Calculations on ordered Zn2MgIn0.5Ga0.5 (P-1) with LDA yield an average DOS within approximately ±0.4 eV of the Fermi level of 0.323 states/eV per atom.
Calculations on Cu2Pd2Pt (Pm) with HSE (remark: doubtful: the k-mesh, or the interpolation on it, may be too coarse) yield an average DOS within approximately ±0.4 eV of the Fermi level of 0.590 states/eV per atom.